- monoclinic Cu2CdGeTe2Se2 in C2, monoclinic: r2SCAN + SOC (remark: The undoped crystal's own electrons and holes change the coefficient by 10 μV/K or more up to 10¹⁸ per cm³ at 300 K, up to 10¹⁹ at 600 K and up to 10²⁰ at 900 K, and the second set's often at heavier doping and lower temperature too. Those values, of which some even have their sign reversed, hang on the gap, and on giving electrons and holes the same relaxation time. r2SCAN usually makes a gap too narrow. HSE06 gives these bands a gap of 0.69 eV) intrinsic thermopower along the most conductive direction at 300 K -162 μV/K, intrinsic thermopower along the most conductive direction at 600 K -111 μV/K, intrinsic thermopower along the most conductive direction at 900 K -138 μV/K, Seebeck coeff. (intrinsic, 2nd most conductive direction, 300 K) -191 μV/K, Seebeck coeff. (intrinsic, 2nd most conductive direction, 600 K) -132 μV/K, Seebeck coeff. (intrinsic, 2nd most conductive direction, 900 K) -97 μV/K
- monoclinic Bi5CuS8 in C2, monoclinic: r2SCAN + SOC (remark: The undoped crystal's own electrons and holes change the coefficient by 10 μV/K or more up to 10²⁰ per cm³ at 300 K, up to 10²⁰ at 600 K and up to 10²¹ at 900 K, and the second set's often at heavier doping and lower temperature too. Those values, of which some even have their sign reversed, hang on the overlap, and on giving electrons and holes the same relaxation time. r2SCAN can close a real gap. HSE06 gives these bands a gap of 0.32 eV) intrinsic thermopower along the most conductive direction at 300 K -82 μV/K, intrinsic thermopower along the most conductive direction at 600 K -71 μV/K, intrinsic thermopower along the most conductive direction at 900 K -67 μV/K, Seebeck coeff. (intrinsic, 2nd most conductive direction, 300 K) 40 μV/K, Seebeck coeff. (intrinsic, 2nd most conductive direction, 600 K) 40 μV/K, Seebeck coeff. (intrinsic, 2nd most conductive direction, 900 K) 37 μV/K
- triclinic AgBiP2S6 in P-1, triclinic: r2SCAN + SOC (remark: The undoped crystal's own electrons and holes change the coefficient by 10 μV/K or more up to 10¹⁸ per cm³ at 900 K, and the second set's often at heavier doping and lower temperature too. Those values hang on the gap, and on giving electrons and holes the same relaxation time. r2SCAN usually makes a gap too narrow. HSE06 gives these bands a gap of 1.56 eV) intrinsic thermopower along the most conductive direction at 600 K -304 μV/K, intrinsic thermopower along the most conductive direction at 900 K -197 μV/K, Seebeck coeff. (intrinsic, 2nd most conductive direction, 600 K) -826 μV/K, Seebeck coeff. (intrinsic, 2nd most conductive direction, 900 K) -508 μV/K, Seebeck coefficient S of the undoped material at 600 K along the principal axis of lowest conductivity -289 μV/K, Seebeck coefficient S of the undoped material at 900 K along the principal axis of lowest conductivity -126 μV/K
- AgScTe2 in P-3m1: HSE06 + SOC S_undoped(300 K) 398 μV/K, S_undoped(600 K) 172 μV/K, S_undoped(900 K) 98 μV/K
- orthorhombic Hg4Te3Se in Pmn2_1, orthorhombic: HSE06 + SOC thermoelectric power of the undoped crystal parallel to the a axis at 300 K -58 μV/K, thermoelectric power of the undoped crystal parallel to the a axis at 600 K -63 μV/K, thermoelectric power of the undoped crystal parallel to the a axis at 900 K -61 μV/K, thermoelectric power of the undoped crystal parallel to the b axis at 300 K -68 μV/K, thermoelectric power of the undoped crystal parallel to the b axis at 600 K -70 μV/K, thermoelectric power of the undoped crystal parallel to the b axis at 900 K -66 μV/K
- cubic BiRhS in P2_13, cubic: r2SCAN + SOC (remark: The undoped crystal's own electrons and holes change the coefficient by 10 μV/K or more up to 10¹⁹ per cm³ at 600 K and up to 10²⁰ at 900 K, and the second set's often at heavier doping and lower temperature too. Those values hang on the gap, and on giving electrons and holes the same relaxation time. r2SCAN usually makes a gap too narrow. HSE06 gives these bands a gap of 0.74 eV) S_undoped(300 K) 368 μV/K, S_undoped(600 K) 184 μV/K, S_undoped(900 K) 104 μV/K
- LaCuSn in P63/mmc: r2SCAN + SOC (remark: The undoped crystal's own electrons and holes change the coefficient by 10 μV/K or more up to 10²⁰ per cm³ at 300 K, up to 10²¹ at 600 K and up to 10²¹ at 900 K, and the second set's often at heavier doping and lower temperature too. Those values, of which some even have their sign reversed, hang on the overlap, and on giving electrons and holes the same relaxation time. r2SCAN can close a real gap. HSE06 gives these bands no gap) S_undoped(300 K) -12 μV/K, S_undoped(600 K) -20 μV/K, S_undoped(900 K) -23 μV/K
- monoclinic AgCdInS3 in Cm, monoclinic: r2SCAN + SOC (remark: The undoped crystal's own electrons and holes change the coefficient by 10 μV/K or more up to 10¹⁸ per cm³ at 600 K and up to 10¹⁹ at 900 K, and the second set's often at heavier doping and lower temperature too. Those values, of which some even have their sign reversed, hang on the gap, and on giving electrons and holes the same relaxation time. r2SCAN usually makes a gap too narrow. HSE06 gives these bands a gap of 1.25 eV) S_undoped(600 K) -322 μV/K, S_undoped(900 K) -218 μV/K
- hexagonal Mo2Se3S in P-6m2, hexagonal: r2SCAN + SOC (remark: The undoped crystal's own electrons and holes change the coefficient by 10 μV/K or more up to 10¹⁹ per cm³ at 600 K and up to 10¹⁹ at 900 K, and the second set's often at heavier doping and lower temperature too. Those values, of which some even have their sign reversed, hang on the gap, and on giving electrons and holes the same relaxation time. r2SCAN usually makes a gap too narrow) S_undoped(300 K) -207 μV/K, S_undoped(600 K) -93 μV/K, S_undoped(900 K) -41 μV/K
- tetragonal HgCd3Te4 in I-42m, tetragonal: HSE06 + SOC thermoelectric power of the undoped crystal parallel to the a axis at 600 K -511 μV/K, thermoelectric power of the undoped crystal parallel to the a axis at 900 K -332 μV/K, Seebeck coefficient along c at zero doping and T = 600 K -509 μV/K, Seebeck coefficient along c at zero doping and T = 900 K -330 μV/K
- monoclinic RhSnTe in P2_1/c, monoclinic: r2SCAN + SOC (remark: The undoped crystal's own electrons and holes change the coefficient by 10 μV/K or more up to 10¹⁸ per cm³ at 300 K, up to 10¹⁹ at 600 K and up to 10²⁰ at 900 K, and the second set's often at heavier doping and lower temperature too. Those values hang on the gap, and on giving electrons and holes the same relaxation time. r2SCAN usually makes a gap too narrow. HSE06 gives these bands a gap of 0.49 eV) intrinsic thermopower along the most conductive direction at 300 K 229 μV/K, intrinsic thermopower along the most conductive direction at 600 K 82 μV/K, intrinsic thermopower along the most conductive direction at 900 K 57 μV/K, Seebeck coeff. (intrinsic, 2nd most conductive direction, 300 K) -66 μV/K, Seebeck coeff. (intrinsic, 2nd most conductive direction, 600 K) 41 μV/K, Seebeck coeff. (intrinsic, 2nd most conductive direction, 900 K) 20 μV/K
- AgP15 in P-1: HSE06 + SOC S_undoped(900 K) 71 μV/K